First-principles data

Compound  Symmetry  Case  Method  Remark  Result
dihafnium silicide  I4/mcm  C substituting for Si (C_Si)  RPBE  not checked against measurements  ΔE_f relative to the most stable C site (Hf-rich limit set by E_f = 0 for a native defect) 0.00 eV; ΔE_f relative to the most stable C site (Si-rich limit set by E_f = 0 for a native defect) 2.34 eV; E_f − E_f,min for C sites at mid-range chemical potentials 0.31 eV
the gas-phase silylation AlH(CH3)2 + Si2Cl6 → AlH(SiCl3)(CH3) + SiCl3CH3  -  -  ωB97X-D3(BJ)  -  distance between the Al and C atoms of the reacting bond in the first reactant 1.95 Å; Mayer bond order (MBO) of the reactive Al–C bond in the first reactant 1.06; net charge on the Al atom in reactant 1 by Hirshfeld partitioning 0.55 e; length of the Si-Si bond of the second reactant that undergoes reaction 2.31 Å; order of the reacting silicon-silicon bond in the second reactant from Mayer analysis 0.90; net atomic charge of the reacting Si in reactant 2 by Hirshfeld partitioning 0.24 e
Si44O66 model of amorphous SiOₓ with x = 1.5  -  reaction Si-Si + NH3 → Si-NH2 + H-Si of one molecule with one Si-Si bond, at one 2.34 Å bond picked as typical, with the attacked Si bonded to 2 O and 2 Si, and the leaving Si to 4 Si at angles of 96°, 97° and 104° to the bond, with the molecule beside it, before it reacts  r²SCAN+rVV10  the glass is a bond-switching model; other bonds change too  net atomic charge on the attacked Si (Bader) 1.46 e; leaving Si Bader charge 0.21 e; Bader charge on the N atom of the molecule -1.33 e; Bader charge on the transferred H atom 0.46 e
splitting of cyclo[C(CH2CH3)(SiH2)CHCHCHCH] into cyclo[C(CH2CH3)(SiH)CHCHCHCH] and atomic hydrogen on silicon-terminated IrSi(011) (all species adsorbed, axes b < a < c)  -  -  rev-vdW-DF2  not checked against measurements  reaction energy relative to isolated adsorbed species, without coadsorbate interactions -0.07 eV
amorphous Ta2O5 with 4.7 OH/nm²  -  reaction Ru(tmm)(CO)3 → Ru(tmm)(CO)2* + CO (Ru(tmm)(CO)3 = tricarbonyl(trimethylenemethane)ruthenium) at a full inhibitor layer of ethanol (bound by EtOH + OH* → C2H5O* + H2O; 4.7 per nm²), 1.27 nm² periodic slab, gas held at 10 Pa  transition-state theory on HSE06-D3(BJ)//r²SCAN+rVV10  not checked against measurements; a surface atom is drawn up, over an unknown barrier; from a constrained structure, not a true saddle; one patch of a glass that a learned potential made; the slab has a lower form; with estimated vibrations  log10 of the forward rate constant from the adsorbed state (s⁻¹) at 250 °C -23.3
single gas-phase pair of neutral Be and Cl atoms  -  head-on approach along the lowest potential curve found, at the stated c.m. energy  scalar-relativistic PBE0  not checked against measurements  minimum interatomic separation R_min in a collision at 1000 eV 0.2645 Å; minimum interatomic separation R_min in a collision at 3000 eV 0.1424 Å
the gas-phase reaction Si(CH3)3(NHSi(CH3)3) + SiH(OSiH3)3 → Si(CH3)3(Si(OSiH3)3) + Si(CH3)3(NH2)  -  second reactant: a molecular model of a hydride; surface modeled: silica  ωB97X-D3(BJ)  -  entropy change of the reaction at 298 K and 1 bar 18.1 J/(mol K); ZPE correction to ΔH_rxn 2.0 kJ/mol
nitrogen-on-oxygen substitutional defect in amorphous indium-gallium-zinc oxide (In:Ga:Zn molar ratio of 1:2:1)  -  in place of an O atom that had three Ga neighbors at 1.82, 1.85 and 2.09 Å, Fermi level at the bottom of the conduction band, with 1/2 N2 and 1/2 O2 as references  HSE06 (relaxed in HSE06)  a learned potential made the glass; not checked against measurements, and a related check on crystals missed; one site in one model; includes a lasting rearrangement of the glass  E_f (q = +1) 4.58 eV; E_f (q = 0) 4.36 eV
interstitial hydrogen close to the interface between SiO2 and GaN(1-100)  -  5.7 Å into the GaN from interface 1, bonded to 1 Ga + 1 N at charge +1, bonded to 3 Ga at charge -1  TASK  one site in one model; shallow levels aren't counted  charge state with minimum formation energy at the GaN VBM 1 e; lowest-energy charge state with the Fermi level at the GaN CBM -1 e
zinc-blende indium arsenide  -  erbium dopant on an indium site, neutral defects at 1e20 cm⁻³  r²SCAN + T-matrix and Boltzmann transport  this method missed its lab check; the host's gap nearly or wholly closes in this functional  LTC at room temperature with a 20 nm boundary MFP 2.80 W/mK; LTC at room temperature with a 100 nm boundary MFP 5.34 W/mK; LTC at room temperature with a 1000 nm boundary MFP 9.22 W/mK
gaseous Zr(OiPr)⁻  -  triplet, anion of: isopropoxozirconium  r²SCAN-D4//ωB97X-D3(BJ)  the singlet is spin-contaminated, so the true gap is probably about twice this  singlet energy relative to the triplet (without ZPE) 0.14 eV
Ag substituting for Al at the (101)[010] symmetric tilt grain boundary in θ-CuAl2  -  solute coverage of 1.08 nm⁻²  LAK + Landauer transport  the same calculation in r2SCAN missed its lab check on pure metals' clean boundaries; a lower structure of the clean boundary exists; may not be converged  excess specific resistance relative to the clean boundary -0.017 fΩ m²; area-specific resistance 0.660 fΩ m²; 1 − T̄ (T̄ = mean electron transmission probability) 38.7 %; area-normalized Landauer conductance 0.5863 ×10¹⁵ S/m²